DFT results

| compound | system | theory | remark | EB(Rh 3d5/2) (EF = 0, calibrated to one experimental line) [eV] | Rh 3d5/2 BE shift from the substrate signal [eV] |
|---|---|---|---|---|---|
| Rh(111) (clean surface) | surface Rh atom (bonded to 9 Rh, and to N of the adsorbate; 0.1 Å above the adsorbate-free surface's top heavy atom; one of 2 alike) beside intact adsorbed SiH(NMe2)3, surface concentration Γ = 1.01 nm⁻² | PBEsol ΔSCF on r²SCAN+rVV10 geometries | its lab check passed, but had no case like this; partly dissociated, with a bond stretched by over 18%; at best metastable, as a reacted form is lower | 307.17 | -0.05 |